r2SCAN meta-GGA run on NiSi2 [Fm-3m], interstitial Na (remark: not checked against measurements) finished: heat of solution of Na from bulk sodium = 3.48 eV
r2SCAN meta-GGA run on interstitial H in amorphous Sn-Zn oxide (Sn:Zn = 1:2), 154-atom sample no. 6 (remark: a learned potential made the glass; not checked against measurements; the RPA puts such levels lower in energy) finished: depth of the (+1/-1) level below the conduction band edge with each charge state at its most stable site and only the hydride counted at -1 = -0.93 eV, depth of the thermodynamic transition level ε(+1/-1) below the CBM, using the most stable site for each charge = -0.64 eV
RPBE on r2SCAN geometries run on Rh [Fm-3m], Y migration by the vacancy mechanism, on Rh's site, paired with a vacancy of Rh (remark: not checked against measurements) finished: migration barrier in all three dimensions = 1.65 eV, highest saddle-point energy for solute jumps, relative to the most stable solute–vacancy pair = 0.39 eV, solute–vacancy binding energy (positive = attractive) = 0.50 eV
harmonic transition-state theory on r2SCAN+rVV10//rev-vdW-DF2 run on *CH3CH + *O → *CH3C + *OH on Ir(100) (remark: the same calculation in rev-vdW-DF2 missed its lab check on barriers; a lower minimum lies just before the saddle) finished: log10 of the forward rate constant in s⁻¹ at 200 °C, per site at unit coverages = 9.6, log10 of the forward rate constant in s⁻¹ at 300 °C, per site at unit coverages = 10.1, log10 of the forward rate constant in s⁻¹ at 400 °C, per site at unit coverages = 10.5
HSE06 hybrid DFT run on rutile SnO2, N–Nb complex (NO–NbSn), minimum-energy configuration at every charge state (remark: the pair may not be bound; not checked against measurements) finished: relaxation volume in charge state +1 with the Fermi level at the valence band maximum = 1.0 Å³, relaxation volume in charge state +1 with the Fermi level at the conduction band minimum = 9.8 Å³
binary-encounter-Bethe (BEB) theory on G0W0 levels//ωB97X-D3(BJ) run on gaseous ZrCl(OMe)2, name: chlorodimethoxozirconium (remark: not checked against measurements) finished: electron-impact TICS at 50 eV = 17.2 Å², electron-impact TICS at 70 eV = 18.2 Å², electron-impact TICS at 100 eV = 17.8 Å², electron-impact TICS at 200 eV = 14.2 Å², electron-impact TICS at 500 eV = 8.43 Å², electron-impact TICS at 1000 eV = 5.12 Å²
r2SCAN+rVV10 run on oxygen vacancy (V_O) in the vicinity of the HfO2/Si(001) interface, 6.5 Å into the amorphous HfO2 from interface 1, the upper (001) face of Si against HfO2, total charge 0, reaction: the O vacancy + H2 → 2 H on its cations (remark: one path at one site in one model; the start was held apart, and is no minimum; the H2 is bound to the site; not checked against measurements) finished: reaction energy = -1.94 eV
ωB97M-V//r2SCAN+rVV10 run on hydroxylated β-Ga2O3(010) surface (5.8 terminal OH nm⁻², 5.8 bridging OH nm⁻²), reaction O-H* + SnBr4 → O-SnBr3* + HBr (first ligand exchange), 1.37 nm² slab cell (remark: r2SCAN+rVV10 missed its lab check on barriers; a higher saddle may lie on the way; a lower path may exist; the path ends above the lowest product, and the step's own rise may be far lower) finished: effective energy barrier including the desorption step (largest climb from any state to any later state) = 1.65 eV
LAK on r2SCAN geometries run on a-InGaO (In:Ga = 1:5), Ga atom (bonded to 5 O; 3.52 Å from the defect) at an O vacancy (charge 0; the missing O was bonded to 3 Ga; nearest metals Ga at 1.7 Å, Ga at 2.2 Å, Ga at 2.2 Å, Ga at 3.4 Å and Ga at 3.5 Å) (remark: such values missed their lab check; a learned potential made the glass; includes a lasting rearrangement of the glass) finished: ⁷¹Ga quadrupolar coupling constant C_Q = 12.4 MHz
HSE06 hybrid DFT run on diamond (C), O–Sn complex (OC–SnC), charge -1, spin 1/2, about C1 symmetry, nucleus: C with 3 C at 1.48 to 1.50 Å and 1 Sn at 2.52 Å, with the most spin finished: A(¹³C) principal value (smallest in magnitude) = 75.7 MHz, principal ¹³C hyperfine coupling constant of intermediate magnitude = 77.4 MHz, A(¹³C) principal value (largest in magnitude) = 296 MHz, core polarisation term of the ¹³C isotropic HFCC = -87.8 MHz
rev-vdW-DF2 run on Ru(acetylacetonato)3 on (10-15)-oriented Ru with predeposited O at an areal density of 5.9 atoms/nm², 1.69 nm² cell, acac: acetylacetonate (remark: the layer rearranges into a higher form than its reference, and a lower one may exist; the search may have missed a lower arrangement of the layer) finished: shortest bond from adsorbate Ru to surface Ru = 2.64 Å, shortest O-Ru distance (adsorbate O, surface Ru) = 2.05 Å, shortest C-Ru distance (adsorbate C, surface Ru) = 2.21 Å, length of the longest C-C bond within the adsorbed species = 1.51 Å, longest Ru-O bond length in the adsorbate = 2.08 Å, longest C-O bond length in the adsorbate = 1.37 Å
transition-state theory on r2SCAN+rVV10 run on amorphous CaMgSi2O6, reaction Mg-O + NH3 → Mg-NH2 + H-O of one molecule with one Mg-O bond, at one 1.99 Å bond picked as typical, with the attacked Mg bonded to 5 O, and the leaving O to 1 Si, 1 Mg and 1 Ca at angles of 101° and 114° to the bond (remark: not checked against measurements; a learned potential made the glass; other bonds change too; the search is unsure in glasses with a metal; the product is barely a minimum; no tunnelling or back reaction) finished: log10(r/s⁻¹) for the per-bond rate r at 400 °C and an equilibrium gas pressure of 1 bar = -9.4, log10(r/s⁻¹) for the per-bond rate r at 900 °C and an equilibrium gas pressure of 1 bar = -3.3
r2SCAN on r2SCAN+rVV10 geometries run on clean Pd(111), surface Pd atom (bonded to H and 9 Pd, and to Si of the adsorbate; 0.1 Å above the adsorbate-free surface's top heavy atom; one of 3 alike) beside reacted SiH3(NiPr2) (split into C6H14NSi (on Pd) and 3 × H (on Pd)), areal coverage of 0.95 per square nanometer (remark: other products may be lower) finished: ground-state QTAIM charge of Pd = -0.29 e, q_Bader(Pd) with the core hole (hole charge included) = -0.01 e, peak-to-peak variation of the initial-state palladium 3d5/2 shift among like atoms = 0.07 eV
harmonic transition-state theory on rev-vdW-DF2 run on the reaction MoCp(CO)2(NO)* → Mo(cyclo[CCHCHCHCH])(CO)2(NO)* + H* on Mo(321) precovered with 10.8 O per nm², 1.67 nm² cell (remark: this method missed its lab check on clean surfaces' barriers; the barrier may be too high, as the path starts above the reactants' lowest state; may be too fast, as any rise to the separated fragments isn't counted) finished: log10 of the forward rate coefficient in s⁻¹ at 200 °C = -5.5, log10 of the forward rate coefficient in s⁻¹ at 300 °C = -2.3, log10 of the forward rate coefficient in s⁻¹ at 400 °C = 0.0, log10 of the reactive sticking probability at 300 °C, assuming no blocking by the layer = 0.0
one-shot HSE06 on r2SCAN+rVV10 orbitals and geometries run on freestanding anatase (I41/amd) TiO2 (101) slab with 4 cation layers, 2×1 periodicity, each surface with 1 × (3 O swapped for 2 N) per 39 Å² cell (remark: not checked against measurements; one-shot gaps come out too wide in this compound; the k-mesh can miss a band edge) finished: electron affinity from the bulk CBM, averaged over both surfaces = 3.43 eV
r2SCAN meta-GGA run on GaN, Al–vacancy complex (AlGa–VGa), charge -1, C1 symmetry, local vibrational mode: the highest of 5, mainly a stretch of N-Al finished: harmonic vibrational frequency = 829 cm^-1, harmonic vibrational frequency with one ¹⁴N atom 1.81 Å from the defect's Al replaced by ¹⁵N = 808 cm^-1
binary-encounter-Bethe (BEB) theory on G0W0 levels//ωB97X-D3(BJ) run on gaseous TeO2Cl2, name: dichlorodioxotellurium (remark: not checked against measurements) finished: energy of the electron-impact ionisation cross-section maximum = 78 eV
r2SCAN meta-GGA run on Cu [No. 225], cleavage along a (111) plane doped with Al at Cu sites, 1 Al per 2 primitive in-plane unit cells (planar density 9.04 × 10¹⁴ cm⁻²), electrically neutral cell, fracture plane between layers initially 2.06 Å apart finished: traction at a rigid opening displacement of 0.25 Å = 17.4 GPa, traction at a rigid opening displacement of 0.45 Å = 20.7 GPa, traction at a rigid opening displacement of 0.65 Å = 19.6 GPa, traction at a rigid opening displacement of 0.9 Å = 15.9 GPa, traction at a rigid opening displacement of 1.4 Å = 9.17 GPa, traction at a rigid opening displacement of 2.2 Å = 3.04 GPa
DFT-LDA run on antipolar Pbca-Hf0.5Zr0.5O2 with 6.25% of the host cations replaced by holmium and 1.56% of the oxygen sites left vacant to compensate, σ = 0, single SQS configuration, Hf15Zr15Ho2O63 (remark: not checked against measurements) finished: total energy relative to the ferroelectric orthorhombic phase (Pca21) = -12.1 meV per formula unit
r2SCAN meta-GGA run on VSi2 [No. 180], S at an interstitial site (S_i), energetically preferred site, S with 4 Si and 4 V neighbors finished: Bader charge on S = -2.01 e, QTAIM atomic basin volume of S = 16.8 Å³
HSE06 on r2SCAN geometries run on amorphous In-Ga oxide (In:Ga = 2:1), O atom (bonded to 2 In and 1 Ga; 3.00 Å from the defect) at interstitial H (charge -1; as H on metal; nearest metals Ga at 1.6 Å, In at 2.5 Å, In at 2.8 Å, In at 3.0 Å and Ga at 3.2 Å) (remark: such values missed their lab check; a learned potential made the glass; usually not the lowest form at this charge) finished: C_Q (e²qQ/h) of ¹⁷O = 4.83 MHz
rev-vdW-DF2 run on AlH(CH3) adsorbed on Al/Ni-terminated NiAl(110) precovered with 1.2 iPr-dad per nm², 1.64 nm² cell, iPr-dad: 1,4-diisopropyl-1,4-diazabutadiene finished: q_Bader(ads) = 0.82 e, ΔΦ_ads = 0.01 eV, top harmonic vibrational frequency of the adsorbed species = 2999 cm^-1
r2SCAN meta-GGA run on AlAs [No. 216], aluminum vacancy in the arsenic core of the 90° Shockley partial, Burgers vector 1/6⟨112⟩, line along ⟨110⟩, glide plane (111), core structure: glide set, with the double-period reconstruction, one defect per 16.1 Å of line (remark: this method missed its lab check in Si; includes the potential of a charged line, which depends on the cell) finished: defect–dislocation interaction energy at E_F = E_g/2 above the VBM, attraction counted as positive, charge -3 at the core and -2 in bulk = 1.96 eV, binding energy to the dislocation in charge state -3 (positive = attractive) = 2.25 eV
r2SCAN meta-GGA run on amorphous mixed oxide of indium, gallium and zinc in the atomic proportions 1:4:1, Ga atom (bonded to 4 O; 3.40 Å from the defect) at an O vacancy with one H 2.6 Å away (charge -1; as H on metal; the missing O was bonded to 1 In and 2 Ga; the metals nearest to the vacant site are Ga at 1.4 Å, In at 1.9 Å, Ga at 2.1 Å, Zn at 3.1 Å and Ga at 3.4 Å) (remark: such values missed their lab check; a learned potential made the glass; metals trap two of the electrons, and in HSE06 such forms are almost never as stable as charge +1) finished: ⁷¹Ga quadrupolar coupling constant C_Q = 22.4 MHz, η_Q = 0.29